Relaxed structures from a DFT study of Zr on Cd's site in CdTe (F-43m)

They can include metastable forms and reference structures, such as a clean host or a free molecule. Learned potentials proposed many of the starting structures, and made any amorphous part.

A periodic cell (Cd107Te108Zr, charge +1, net moment 1 μB), relaxed in HSE06:
216
Lattice="0 0 19.6721 0 19.6724 0 -19.6724 0 0" pbc="T T T"
Cd -19.649 0 0
Cd -13.139 0 0
Zr -6.554 -0.002 0.003
Cd -16.394 3.285 0
Cd -9.871 3.319 0.036
Cd -13.12 6.563 0.003
Cd -6.557 6.58 0
Cd -16.394 9.837 0
Cd -9.843 9.836 -0.001
Cd -3.273 9.836 0
Cd -19.668 13.109 0.003
Cd -6.557 13.093 0
Cd -16.394 16.387 0
Cd -3.243 16.353 0.035
Te -18.028 1.641 1.641
Te -11.486 1.637 1.636
Te -4.933 1.661 1.626
Te -14.754 4.918 1.64
Te -8.199 4.938 1.642
Te -1.637 4.924 1.644
Te -18.031 8.196 1.641
Te -11.48 8.2 1.64
Te -4.916 8.203 1.641
Te -14.756 11.477 1.64
Te -8.198 11.469 1.641
Te -1.635 11.471 1.64
Te -11.476 14.749 1.643
Te -4.915 14.734 1.641
Te -18.033 14.753 1.64
Te -14.76 18.03 1.641
Te -8.18 18.013 1.627
Te -1.63 18.036 1.636
Cd -16.394 0 3.284
Cd -9.865 0.037 3.305
Cd -19.664 3.282 3.276
Cd -13.125 3.286 3.288
Cd -6.593 3.323 3.316
Cd -16.394 6.559 3.282
Cd -9.85 6.574 3.291
Cd -3.277 6.571 3.28
Cd -19.667 9.834 3.283
Cd -13.121 9.838 3.282
Cd -6.558 9.836 3.285
Cd -16.394 13.114 3.282
Cd -9.837 13.102 3.279
Cd -3.266 13.099 3.291
Cd -19.664 16.387 3.287
Cd -13.123 16.391 3.276
Cd -6.522 16.35 3.315
Cd -3.251 19.638 3.305
Te -14.753 1.637 4.92
Te -8.193 1.636 4.926
Te -1.648 1.646 4.91
Te -18.033 4.916 4.92
Te -11.477 4.918 4.92
Te -4.913 4.924 4.92
Te -14.755 8.196 4.92
Te -8.197 8.2 4.922
Te -1.637 8.197 4.921
Te -18.032 11.476 4.92
Te -11.477 11.475 4.921
Te -4.917 11.472 4.922
Te -8.201 14.748 4.92
Te -14.754 14.756 4.919
Te -1.638 14.754 4.92
Te -18.034 18.034 4.92
Te -11.466 18.025 4.909
Te -4.921 18.036 4.926
Cd -6.557 0 6.578
Cd -0.003 0.001 6.555
Cd -16.394 3.278 6.561
Cd -9.845 3.284 6.565
Cd -3.281 3.281 6.566
Cd -19.67 6.557 6.561
Cd -13.119 6.56 6.561
Cd -6.561 6.563 6.563
Cd -16.393 9.837 6.561
Cd -9.839 9.838 6.563
Cd -3.276 9.835 6.563
Cd -19.669 13.113 6.561
Cd -13.117 13.116 6.56
Cd -6.554 13.109 6.563
Cd -16.394 16.393 6.561
Cd -9.833 16.391 6.565
Cd -3.27 16.388 6.565
Cd -13.112 19.67 6.555
Te -18.035 1.637 8.195
Te -11.477 1.636 8.196
Te -4.917 1.641 8.201
Te -14.755 4.917 8.198
Te -8.197 4.917 8.195
Te -1.638 4.916 8.197
Te -18.033 8.196 8.198
Te -11.476 8.196 8.198
Te -4.917 8.195 8.199
Te -14.754 11.476 8.198
Te -8.197 11.476 8.199
Te -1.638 11.476 8.198
Te -18.032 14.755 8.198
Te -11.475 14.756 8.197
Te -4.918 14.755 8.196
Te -14.751 18.034 8.194
Te -8.197 18.031 8.201
Te -1.638 18.035 8.196
Cd -16.394 -0.001 9.836
Cd -9.841 0 9.835
Cd -3.274 0 9.835
Cd -19.669 3.279 9.836
Cd -13.118 3.278 9.835
Cd -6.558 3.285 9.835
Cd -16.393 6.559 9.836
Cd -9.839 6.557 9.835
Cd -3.277 6.558 9.836
Cd -13.116 9.837 9.836
Cd -6.557 9.836 9.836
Cd 0.002 9.837 9.836
Cd -16.394 13.114 9.836
Cd -9.838 13.115 9.837
Cd -3.277 13.115 9.835
Cd -19.67 16.394 9.836
Cd -13.118 16.394 9.836
Cd -6.558 16.388 9.836
Te -14.751 1.637 11.478
Te -8.198 1.641 11.47
Te -1.638 1.637 11.476
Te -18.032 4.917 11.475
Te -11.476 4.915 11.475
Te -4.918 4.917 11.476
Te -14.754 8.196 11.475
Te -8.198 8.195 11.473
Te -1.638 8.196 11.474
Te -18.033 11.476 11.475
Te -11.476 11.476 11.475
Te -4.917 11.477 11.474
Te -14.755 14.755 11.475
Te -8.197 14.755 11.477
Te -1.639 14.756 11.476
Te -18.036 18.034 11.478
Te -11.476 18.035 11.476
Te -4.917 18.032 11.47
Cd -13.112 0.002 13.118
Cd -6.558 0 13.093
Cd -0.003 -0.002 13.117
Cd -16.394 3.278 13.111
Cd -9.834 3.281 13.106
Cd -3.27 3.285 13.106
Cd -19.669 6.559 13.11
Cd -13.117 6.557 13.112
Cd -6.555 6.563 13.109
Cd -16.394 9.836 13.112
Cd -9.839 9.834 13.109
Cd -3.276 9.838 13.109
Cd -13.118 13.113 13.111
Cd -6.561 13.109 13.11
Cd 0.002 13.115 13.112
Cd -16.394 16.394 13.112
Cd -9.845 16.388 13.106
Cd -3.282 16.392 13.106
Te -4.921 1.636 14.746
Te -4.918 8.199 14.75
Te -8.193 18.037 14.746
Te -18.034 1.637 14.752
Te -11.466 1.646 14.764
Te -14.754 4.916 14.753
Te -8.201 4.923 14.753
Te -1.638 4.918 14.753
Te -18.032 8.196 14.752
Te -11.478 8.197 14.751
Te -14.755 11.476 14.753
Te -8.197 11.472 14.75
Te -1.637 11.475 14.751
Te -4.914 14.749 14.753
Te -18.033 14.756 14.753
Te -11.476 14.755 14.753
Te -14.753 18.035 14.753
Te -1.648 18.026 14.763
Cd -16.394 0 16.387
Cd -3.25 0.038 16.366
Cd -19.664 3.285 16.384
Cd -13.123 3.282 16.396
Cd -6.522 3.321 16.358
Cd -16.394 6.558 16.39
Cd -9.838 6.57 16.392
Cd -3.266 6.573 16.381
Cd -19.667 9.838 16.389
Cd -13.121 9.834 16.389
Cd -6.558 9.836 16.387
Cd -16.394 13.114 16.39
Cd -9.849 13.099 16.381
Cd -3.278 13.102 16.392
Cd -19.665 16.391 16.396
Cd -13.124 16.387 16.385
Cd -6.593 16.352 16.358
Cd -9.864 19.636 16.368
Te -14.76 1.641 18.031
Te -1.629 1.636 18.037
Te -18.034 4.918 18.032
Te -11.476 4.923 18.029
Te -4.915 4.938 18.031
Te -14.756 8.195 18.032
Te -8.198 8.202 18.031
Te -1.635 8.2 18.032
Te -18.031 11.476 18.032
Te -11.48 11.472 18.032
Te -4.916 11.469 18.031
Te -8.199 14.735 18.031
Te -1.638 14.749 18.029
Te -14.753 14.753 18.032
Te -18.028 18.031 18.031
Te -11.485 18.036 18.037
Te -4.933 18.014 18.046
Te -8.179 1.657 18.05
Cd -3.243 3.321 19.637
Cd -9.871 16.354 19.638
Cd -19.667 6.564 19.669
Cd -13.12 13.109 19.668

A periodic cell (Cd107Te108Zr, charge +2), relaxed in HSE06:
216
Lattice="0 0 19.6721 0 19.6724 0 -19.6724 0 0" pbc="T T T"
Cd -13.066 0 0
Cd -6.607 0 0
Cd -9.837 3.291 0
Cd -13.113 6.56 0
Cd -6.56 6.56 0
Cd 0 6.607 0
Cd -16.382 9.837 0
Cd -9.836 9.837 0
Cd -3.291 9.837 0
Cd -13.113 13.114 0
Cd -6.56 13.113 0
Cd 0 13.066 0
Cd -9.836 16.382 0
Zr -19.67 19.67 0.003
Cd -3.342 3.342 0.077
Cd -16.331 16.332 0.075
Te -18.073 1.601 1.599
Te -11.464 1.643 1.644
Te -4.944 1.634 1.634
Te -14.762 4.91 1.649
Te -8.197 4.922 1.637
Te -1.634 4.944 1.634
Te -18.029 8.208 1.644
Te -11.478 8.194 1.639
Te -4.922 8.197 1.637
Te -14.75 11.476 1.638
Te -8.194 11.478 1.639
Te -1.643 11.464 1.644
Te -18.038 14.729 1.634
Te -11.475 14.751 1.638
Te -4.91 14.762 1.649
Te -14.729 18.038 1.635
Te -8.208 18.029 1.644
Te -1.601 18.074 1.599
Cd -9.836 0 3.29
Cd -3.343 0.078 3.342
Cd -13.098 3.28 3.279
Cd -6.58 3.297 3.296
Cd -0.078 3.343 3.342
Cd -16.393 6.575 3.279
Cd -9.837 6.563 3.282
Cd -3.297 6.58 3.296
Cd -13.109 9.836 3.282
Cd -6.563 9.837 3.282
Cd 0 9.837 3.29
Cd -16.376 13.093 3.296
Cd -9.836 13.11 3.282
Cd -3.279 13.098 3.279
Cd -19.597 16.331 3.341
Cd -13.093 16.376 3.296
Cd -6.575 16.393 3.279
Cd -16.331 19.597 3.341
Te -14.762 1.649 4.91
Te -8.197 1.638 4.922
Te -1.634 1.634 4.944
Te -18.023 4.91 4.91
Te -11.475 4.918 4.918
Te -4.918 4.919 4.918
Te -14.754 8.197 4.918
Te -8.197 8.197 4.919
Te -1.637 8.197 4.922
Te -18.034 11.476 4.922
Te -11.475 11.475 4.919
Te -4.918 11.476 4.918
Te -14.753 14.754 4.919
Te -8.197 14.754 4.918
Te -1.649 14.762 4.91
Te -18.038 18.038 4.943
Te -11.475 18.035 4.922
Te -4.91 18.023 4.91
Cd -13.113 0 6.559
Cd -6.56 0 6.559
Cd 0 0 6.606
Cd -16.393 3.28 6.575
Cd -9.837 3.282 6.563
Cd -3.297 3.297 6.579
Cd -13.113 6.56 6.56
Cd -6.563 6.563 6.562
Cd 0 6.56 6.559
Cd -16.391 9.836 6.563
Cd -9.836 9.836 6.56
Cd -3.282 9.837 6.563
Cd -13.11 13.11 6.563
Cd -6.56 13.113 6.56
Cd 0.001 13.114 6.559
Cd -16.376 16.376 6.579
Cd -9.836 16.391 6.563
Cd -3.279 16.393 6.575
Te -18.029 1.643 8.208
Te -11.478 1.638 8.194
Te -4.922 1.638 8.196
Te -14.754 4.918 8.197
Te -8.197 4.919 8.197
Te -1.637 4.922 8.196
Te -18.034 8.194 8.194
Te -11.476 8.196 8.197
Te -4.918 8.197 8.197
Te -14.754 11.475 8.197
Te -8.196 11.476 8.197
Te -1.638 11.478 8.194
Te -18.034 14.751 8.197
Te -11.475 14.754 8.197
Te -4.918 14.754 8.197
Te -14.75 18.035 8.197
Te -8.194 18.034 8.194
Te -1.643 18.029 8.208
Cd -16.382 0 9.836
Cd -9.836 0 9.836
Cd -3.291 0 9.836
Cd -13.109 3.282 9.835
Cd -6.563 3.282 9.837
Cd 0 3.291 9.836
Cd -16.391 6.563 9.835
Cd -9.836 6.561 9.836
Cd -3.282 6.564 9.837
Cd -13.112 9.836 9.836
Cd -6.561 9.836 9.836
Cd 0 9.837 9.836
Cd -16.391 13.11 9.837
Cd -9.836 13.112 9.836
Cd -3.282 13.11 9.835
Cd -13.11 16.391 9.837
Cd -6.563 16.391 9.835
Cd 0 16.382 9.836
Te -14.751 1.638 11.476
Te -8.194 1.638 11.478
Te -1.644 1.644 11.464
Te -18.035 4.922 11.475
Te -11.475 4.918 11.475
Te -4.918 4.918 11.475
Te -14.754 8.197 11.475
Te -8.196 8.197 11.476
Te -1.638 8.195 11.478
Te -18.034 11.478 11.478
Te -11.476 11.476 11.476
Te -4.918 11.475 11.475
Te -14.754 14.754 11.476
Te -8.197 14.754 11.475
Te -1.637 14.751 11.476
Te -18.029 18.029 11.464
Te -11.478 18.034 11.478
Te -4.922 18.035 11.475
Cd -13.113 0.001 13.113
Cd -6.559 0 13.113
Cd 0 0 13.065
Cd -16.376 3.297 13.092
Cd -9.836 3.282 13.109
Cd -3.28 3.28 13.097
Cd -13.11 6.563 13.109
Cd -6.56 6.56 13.112
Cd 0 6.56 13.113
Cd -16.391 9.837 13.109
Cd -9.836 9.836 13.112
Cd -3.282 9.836 13.109
Cd -13.113 13.113 13.112
Cd -6.563 13.11 13.109
Cd 0 13.113 13.113
Cd -16.393 16.393 13.097
Cd -9.837 16.391 13.109
Cd -3.297 16.377 13.092
Te -18.039 1.634 14.728
Te -1.634 18.039 14.728
Te -11.476 1.638 14.75
Te -4.91 1.649 14.762
Te -14.754 4.919 14.754
Te -8.197 4.918 14.754
Te -1.649 4.91 14.762
Te -18.035 8.197 14.75
Te -11.475 8.197 14.754
Te -4.918 8.197 14.754
Te -14.754 11.476 14.754
Te -8.197 11.475 14.754
Te -1.637 11.476 14.75
Te -18.023 14.762 14.762
Te -11.475 14.754 14.754
Te -4.918 14.754 14.754
Te -14.762 18.024 14.762
Te -8.197 18.035 14.75
Cd -16.33 0.078 16.329
Cd -19.596 3.342 16.33
Cd -0.078 16.33 16.329
Cd -3.342 19.596 16.33
Cd -9.837 0 16.381
Cd -13.093 3.297 16.376
Cd -6.575 3.28 16.392
Cd -16.376 6.58 16.376
Cd -9.836 6.563 16.39
Cd -3.28 6.575 16.392
Cd -13.109 9.837 16.39
Cd -6.563 9.836 16.39
Cd 0 9.837 16.381
Cd -16.393 13.098 16.393
Cd -9.837 13.11 16.39
Cd -3.297 13.093 16.376
Cd -13.098 16.393 16.393
Cd -6.58 16.377 16.375
Te -14.729 1.634 18.038
Te -8.208 1.644 18.029
Te -18.038 4.944 18.038
Te -11.476 4.922 18.035
Te -4.91 4.91 18.023
Te -14.751 8.197 18.035
Te -8.194 8.195 18.034
Te -1.644 8.209 18.029
Te -18.029 11.464 18.029
Te -11.478 11.478 18.034
Te -4.922 11.476 18.035
Te -1.634 14.729 18.038
Te -14.762 14.762 18.023
Te -8.197 14.751 18.035
Te -11.464 18.029 18.029
Te -4.944 18.039 18.038
Te -1.595 1.596 18.077
Te -18.074 18.074 18.072
Cd -16.33 3.343 19.595
Cd -3.343 16.33 19.594

A periodic cell (Cd107Te108Zr, charge +1, net moment 1 μB), relaxed in HSE06:
216
Lattice="0 0 19.6721 0 19.6724 0 -19.6724 0 0" pbc="T T T"
Cd -13.094 0 0
Cd -6.58 0 0
Cd -9.837 3.285 0
Cd -3.313 3.32 0.035
Cd -6.563 6.563 0.003
Cd 0 6.582 0
Cd -16.388 9.837 0
Cd -9.836 9.836 0
Cd -3.285 9.837 0
Cd -13.11 13.109 0.003
Cd 0 13.092 0
Cd -16.358 16.351 0.035
Cd -9.836 16.388 0
Zr -19.67 19.67 0.002
Te -11.471 1.641 1.641
Te -4.926 1.637 1.635
Te -18.049 1.661 1.624
Te -14.753 4.924 1.644
Te -8.196 4.918 1.639
Te -1.642 4.939 1.641
Te -18.031 8.204 1.641
Te -11.474 8.196 1.641
Te -4.923 8.2 1.64
Te -14.75 11.472 1.64
Te -8.199 11.477 1.64
Te -1.641 11.469 1.641
Te -18.031 14.734 1.642
Te -4.919 14.749 1.644
Te -11.477 14.755 1.64
Te -14.747 18.036 1.636
Te -8.201 18.031 1.641
Te -1.625 18.013 1.625
Cd -9.836 0 3.283
Cd -3.306 0.037 3.306
Cd -13.107 3.282 3.276
Cd -6.566 3.285 3.287
Cd -0.037 3.322 3.314
Cd -16.392 6.571 3.28
Cd -9.836 6.558 3.281
Cd -3.292 6.574 3.291
Cd -13.11 9.835 3.282
Cd -6.563 9.838 3.282
Cd 0 9.837 3.285
Cd -16.382 13.099 3.291
Cd -9.837 13.115 3.281
Cd -3.28 13.102 3.28
Cd -19.638 16.352 3.314
Cd -13.107 16.388 3.287
Cd -6.566 16.391 3.276
Cd -16.369 19.637 3.305
Te -14.764 1.646 4.908
Te -8.196 1.637 4.919
Te -1.635 1.636 4.927
Te -18.028 4.924 4.919
Te -11.475 4.916 4.919
Te -4.919 4.918 4.919
Te -14.752 8.197 4.921
Te -8.198 8.196 4.919
Te -1.64 8.2 4.923
Te -18.032 11.472 4.923
Te -11.474 11.476 4.92
Te -4.921 11.475 4.921
Te -1.644 14.748 4.92
Te -14.753 14.754 4.919
Te -8.197 14.757 4.919
Te -18.037 18.036 4.927
Te -11.477 18.036 4.919
Te -4.908 18.026 4.908
Cd -13.118 0.002 6.554
Cd -6.555 -0.002 6.554
Cd 0 0 6.58
Cd -16.397 3.282 6.565
Cd -9.836 3.278 6.56
Cd -3.288 3.285 6.566
Cd -13.113 6.557 6.56
Cd -6.561 6.559 6.561
Cd -0.003 6.564 6.562
Cd -16.39 9.835 6.563
Cd -9.836 9.836 6.56
Cd -3.282 9.839 6.563
Cd -19.669 13.109 6.563
Cd -13.111 13.114 6.561
Cd -6.56 13.116 6.56
Cd -16.385 16.388 6.566
Cd -9.837 16.395 6.56
Cd -3.276 16.391 6.565
Te -18.032 1.641 8.202
Te -11.478 1.637 8.194
Te -4.919 1.637 8.195
Te -14.754 4.916 8.197
Te -8.198 4.916 8.197
Te -1.64 4.918 8.196
Te -18.032 8.196 8.199
Te -11.475 8.196 8.197
Te -4.92 8.196 8.198
Te -14.753 11.476 8.198
Te -8.197 11.476 8.197
Te -1.64 11.477 8.199
Te -18.033 14.755 8.196
Te -11.475 14.756 8.198
Te -4.919 14.757 8.197
Te -14.753 18.036 8.196
Te -8.194 18.035 8.194
Te -1.641 18.031 8.202
Cd -16.389 0 9.836
Cd -9.836 0 9.836
Cd -3.284 0 9.836
Cd -13.112 3.278 9.836
Cd -6.561 3.278 9.836
Cd 0 3.285 9.836
Cd -16.391 6.558 9.837
Cd -9.836 6.558 9.836
Cd -3.282 6.558 9.835
Cd -13.113 9.836 9.836
Cd -6.56 9.836 9.836
Cd 0 9.836 9.836
Cd -16.391 13.115 9.835
Cd -9.836 13.115 9.836
Cd -3.282 13.115 9.836
Cd -13.112 16.395 9.836
Cd -6.561 16.395 9.836
Cd 0 16.388 9.836
Te -14.753 1.637 11.477
Te -8.194 1.637 11.478
Te -1.641 1.641 11.471
Te -18.033 4.918 11.476
Te -11.475 4.916 11.475
Te -4.919 4.916 11.475
Te -14.753 8.196 11.474
Te -8.197 8.196 11.475
Te -1.64 8.195 11.474
Te -18.032 11.477 11.474
Te -11.475 11.476 11.475
Te -4.92 11.476 11.474
Te -14.754 14.757 11.475
Te -8.197 14.756 11.475
Te -1.639 14.755 11.477
Te -18.032 18.031 11.471
Te -11.478 18.035 11.478
Te -4.919 18.036 11.477
Cd -13.118 -0.002 13.118
Cd -6.554 0.002 13.118
Cd 0 0 13.091
Cd -16.385 3.285 13.106
Cd -9.837 3.278 13.112
Cd -3.276 3.282 13.107
Cd -19.67 6.563 13.11
Cd -13.111 6.559 13.111
Cd -6.56 6.557 13.112
Cd -16.39 9.838 13.109
Cd -9.836 9.836 13.112
Cd -3.282 9.835 13.109
Cd -13.113 13.116 13.112
Cd -6.561 13.114 13.111
Cd -0.003 13.109 13.11
Cd -16.397 16.391 13.107
Cd -9.836 16.395 13.112
Cd -3.288 16.388 13.106
Te -18.037 1.637 14.745
Te -18.032 8.201 14.75
Te -1.64 11.472 14.75
Te -1.635 18.036 14.745
Te -11.477 1.637 14.753
Te -4.908 1.646 14.764
Te -14.753 4.918 14.753
Te -8.197 4.916 14.754
Te -1.644 4.923 14.753
Te -11.474 8.196 14.753
Te -4.921 8.197 14.752
Te -14.752 11.475 14.752
Te -8.198 11.476 14.753
Te -18.028 14.749 14.753
Te -11.475 14.757 14.754
Te -4.919 14.755 14.753
Te -14.764 18.026 14.764
Te -8.196 18.036 14.753
Cd -16.368 0.037 16.366
Cd -9.837 0 16.389
Cd -19.637 3.321 16.358
Cd -13.107 3.285 16.385
Cd -6.566 3.282 16.396
Cd -16.381 6.574 16.38
Cd -9.837 6.558 16.391
Cd -3.281 6.571 16.392
Cd -13.109 9.839 16.39
Cd -6.563 9.835 16.39
Cd 0 9.837 16.387
Cd -16.392 13.102 16.392
Cd -9.836 13.115 16.391
Cd -3.291 13.099 16.381
Cd -13.107 16.391 16.396
Cd -6.566 16.388 16.385
Cd -0.036 16.352 16.357
Cd -3.304 19.637 16.367
Te -14.746 1.636 18.037
Te -8.201 1.641 18.032
Te -18.031 4.939 18.031
Te -11.477 4.918 18.033
Te -4.919 4.923 18.029
Te -14.75 8.2 18.032
Te -8.199 8.195 18.032
Te -1.641 8.204 18.031
Te -18.031 11.469 18.031
Te -11.473 11.477 18.032
Te -4.923 11.472 18.032
Te -14.752 14.748 18.029
Te -1.641 14.734 18.031
Te -8.196 14.755 18.033
Te -18.047 18.013 18.047
Te -11.471 18.031 18.032
Te -4.926 18.037 18.037
Te -1.621 1.657 18.051
Cd -16.358 3.322 19.636
Cd -3.315 16.352 19.637
Cd -13.11 6.564 19.669
Cd -6.563 13.109 19.669
